Simulation summary

HgIn4Te3 [P2/c] / Boltzmann equation in r2SCAN+rVV10 / mean width of the phonons, as a share of their frequency, at 300 K by the Boltzmann equation in r2SCAN: 7.51 %
β-Sr2SiO4 [P21/c] / r2SCAN with the gap of HSE06, with independent particles / film's extinction coefficient k at 365 nm: 0.00 / film's refractive index n at 365 nm: 1.78